DFT results

At the DFT (PBE) level, Sn₂Sb₄Te₅ [R-3m, no. 166] shows a ΔHf of -0.16 eV/atom.

According to DFT (PBE), CaTa2O6 [P21/c] has a ΔHf of -2.96 eV/atom.

At the DFT (PBE) level, Mg₃Nb₂O₈ (magnesium niobium oxide) [R-3m, no. 166] shows a ΔHf of -2.68 eV/atom.

At the DFT (r2SCAN) level, KMnRhS3 [R-3m] shows a ΔHf of -1.00 eV/atom.

At the DFT (r2SCAN) level, LiGdSiSe₄ [Pnma, no. 62] shows a ΔHf of -1.29 eV/atom.

At the DFT (r2SCAN) level, PbAu2O2 [C2/c] shows a ΔHf of -0.55 eV/atom.

According to DFT (r2SCAN), fluorite-type SrCl₂ [Fm-3m, no. 225] has a ΔHf of -2.85 eV/atom. Experimentally, it has a formation enthalpy of -828.9 kJ/mol (cubic, 298 K).

According to DFT (r2SCAN), La2TiVO6 [R-3] has a ΔHf of -3.45 eV/atom.